First-principles data

SrMgPd4Sn2 [R-3m], (11-20) surface, 4.5 Å thin film
functional: r²SCAN+D3(BJ)-ATM
vacuum work function: 3.75 eV

Cr2Hf2C3 [C2/m], (001) surface, 9.7 Å thin film
functional: DFT-r2SCAN
remark: doubtful
vacuum work function: 3.86 eV

Rh (rhodium metal) [R-3m], (0001) surface, 6.5 Å thin film
functional: r²SCAN+SOC
vacuum work function: 5.05 eV
lab value: Rh (Fm-3m): work function = 4.58 eV (effective work function)

TiTaNi2Si2 [Amm2], (010) surface, 7.9 Å thin film
functional: DFT (LDA)
vacuum work function: 4.72 eV

NiCu2Sn4 [R-3m], (10-11) surface, 10.8 Å thin film
functional: DFT-PBEsol
vacuum work function: 4.33 eV

ScPd [Cmcm], (110) surface, 9.4 Å thin film
functional: DFT-r2SCAN
vacuum work function: 2.72 eV

Ag2HfCl6, neutral hafnium monovacancy in a sheet, supercell size: 36 atoms
functional: DFT-r2SCAN
vacuum work function: 6.67 eV

Mg3Y3AgZn2 [P-62m], (10-10) surface, 6.5 Å thin film
functional: DFT-PBEsol
vacuum work function: 3.09 eV

hcp gold, (11-20) surface, 4.3 Å thin film
functional: HSE03
remark: doubtful
vacuum work function: 5.17 eV
lab value: Au (Fm-3m): work function = 5.3 eV (approximate)

AuIn6Bi2 [P2/m], (110) surface, 7.6 Å thin film
functional: DFT-HSE06
vacuum work function: 3.94 eV

TaWCo4 [P-3m1], (10-10) surface, 8.1 Å thin film
functional: DFT-PBEsol
vacuum work function: 4.47 eV

CoCuIn3 [P3m1], (11-20) surface, 4.4 Å thin film
functional: DFT (LDA)
vacuum work function: 4.24 eV

YbIn3 [Pm-3m], (111) surface, 7.9 Å thin film
functional: DFT (LDA)
vacuum work function: 3.96 eV

La2ZnIn [P4/mmm], (110) surface, 8.0 Å thin film
functional: vdW-DF2
vacuum work function: 3.56 eV

Y2SnC [P63/mmc], (10-10) surface, 12.4 Å film
functional: WC
vacuum work function: 2.49 eV

Sc3Se2S [Immm], (100) surface, 9.4 Å thin film
functional: DFT-PBEsol
vacuum work function: 3.18 eV